Calculated properties

crystal; space group; system; theory; result
monoclinic KH3Cu2S2O10; C2/m; -; HSE06; net spin moment 0.1 μ_B/atom
trigonal ordered In0.25Al0.75Sb0.75As0.25; P3m1; -1% isotropic strain within the (11-20) plane; HSE06; theoretical E_gap 0.3 eV